Simulation summary

Calculations on CuHgSBr in Pmma with r2SCAN+rVV10 yield a theoretical E_g^dir of 0.98 eV and a theoretical fundamental gap including spin–orbit effects of 0.93 eV.
With HSE06, we obtain for C16H22Cl2N2O6PdS2 in P-1 a theoretical E_g^dir of 3.90 eV and a theoretical fundamental gap including spin–orbit effects of 3.72 eV.
With HSE06, we obtain for Pb5I2F8 in R3m a theoretical E_g^dir of 4.27 eV, a theoretical fundamental gap including spin–orbit effects of 2.98 eV and a theoretical SOC-corrected minimum direct gap of 3.56 eV.
With r2SCAN+rVV10, we obtain for CsCdSnCl5 in C2/c a theoretical E_g^dir of 2.74 eV and a theoretical fundamental gap including spin–orbit effects of 2.55 eV.
Calculations on NaOH·4H2O in P212121 with HSE06 yield a theoretical E_g^dir of 6.52 eV and a theoretical fundamental gap including spin–orbit effects of 6.52 eV.
Calculations on MgMn3O7 in R-3 with r2SCAN+U yield a theoretical E_g^dir of 2.45 eV.
With r2SCAN+rVV10, we obtain for Zr2Br3Cl3 in P-62m a theoretical E_g^dir of 0.58 eV.
With r2SCAN+rVV10, we obtain for CsPaH2Br8 in P-1 a theoretical E_g^dir of 2.26 eV and a theoretical fundamental gap including spin–orbit effects of 2.09 eV.
Calculations on 24R-SiC with HSE06 yield a theoretical E_g^dir of 3.81 eV and a theoretical fundamental gap including spin–orbit effects of 2.60 eV. Experimentally, SiC (R3m) has a band gap of 2.73 eV (24R, 8 K, exciton energy gap). Experimentally, SiC (cubic, F-43m) has a smallest direct gap of 6.0 eV (300 K).
Calculations on MgZnBr4 in C2/m with r2SCAN+rVV10 yield a theoretical E_g^dir of 3.98 eV.
With HSE06, we obtain for TmOI in P4/nmm (remark: 4f levels left out) a theoretical E_g^dir of 4.61 eV, a theoretical fundamental gap including spin–orbit effects of 4.05 eV and a theoretical SOC-corrected minimum direct gap of 4.26 eV.
Calculations on TbYO2Te in P21/m with HSE06 (remark: 4f levels left out) yield a theoretical E_g^dir of 3.21 eV, a theoretical fundamental gap including spin–orbit effects of 2.56 eV and a theoretical SOC-corrected minimum direct gap of 3.13 eV.
With HSE06, we obtain for C3H2F3N3S in P21/c a theoretical E_g^dir of 4.28 eV and a theoretical fundamental gap including spin–orbit effects of 4.25 eV.
Calculations on Co2PaOsO8 in Cmmm with r2SCAN+U yield a theoretical E_g^dir of 0.47 eV and a theoretical fundamental gap including spin–orbit effects of 0.18 eV.
With r²SCAN, we obtain for Sb2(PO4)3 in R-3 a theoretical E_g^dir of 2.27 eV and a theoretical fundamental gap including spin–orbit effects of 0.48 eV.
Calculations on Na2CeVF8 in P2/m with r2SCAN+U yield a theoretical E_g^dir of 0.79 eV.
Calculations on Sr4PbO6 in R-3c with HSE06 yield a theoretical E_g^dir of 3.68 eV, a theoretical fundamental gap including spin–orbit effects of 3.45 eV and a theoretical SOC-corrected minimum direct gap of 3.67 eV.
Calculations on Tl2MoBr4Cl2 in C2/m with r2SCAN+U+rVV10 yield a theoretical E_g^dir of 1.02 eV and a theoretical fundamental gap including spin–orbit effects of 0.62 eV.
With HSE06, we obtain for C14H14FeO7 in P21 a theoretical E_g^dir of 4.62 eV and a theoretical fundamental gap including spin–orbit effects of 4.62 eV.
With HSE06, we obtain for Cs2RbSiF7 in Cmmm a theoretical E_g^dir of 7.75 eV and a theoretical fundamental gap including spin–orbit effects of 7.74 eV.
With HSE06, we obtain for Ag3Ni2F7 in I4/mmm a theoretical E_g^dir of 3.48 eV.
Calculations on YAc(BO3)2 in C2/c with r²SCAN yield a theoretical E_g^dir of 5.68 eV and a theoretical fundamental gap including spin–orbit effects of 5.42 eV.
With HSE06, we obtain for BaGaNbO5 in C2/c a theoretical E_g^dir of 4.51 eV and a theoretical fundamental gap including spin–orbit effects of 4.43 eV.
Calculations on Tb2O(SeO3)2 in P42/ncm with r²SCAN (remark: 4f levels left out) yield a theoretical E_g^dir of 3.66 eV.
Calculations on Li7OsO6 in P1 with r²SCAN yield a theoretical E_g^dir of 1.61 eV and a theoretical fundamental gap including spin–orbit effects of 1.33 eV.
Calculations on Rb2AgHg2Cl8 in C2/m with HSE06 yield a theoretical E_g^dir of 1.68 eV and a theoretical fundamental gap including spin–orbit effects of 1.67 eV.
Calculations on Rb2PtAuO4 in Amm2 with HSE06 yield a theoretical E_g^dir of 1.75 eV.
With HSE06, we obtain for C32H24N6O2 in P-1 a theoretical E_g^dir of 3.94 eV and a theoretical fundamental gap including spin–orbit effects of 3.92 eV.
Calculations on KCrVCl6 in P-31c with r2SCAN+U+rVV10 yield a theoretical E_g^dir of 1.05 eV.
Calculations on Zn2FeSbO6 in P21/m with HSE06 yield a theoretical E_g^dir of 3.51 eV and a theoretical fundamental gap including spin–orbit effects of 3.42 eV.
Calculations on Li2MnSnCl6 in R3 with r2SCAN+U yield a theoretical E_g^dir of 3.78 eV and a theoretical fundamental gap including spin–orbit effects of 3.59 eV.
With HSE06, we obtain for Cs2AgNp3S8 in P1 a theoretical E_g^dir of 0.90 eV.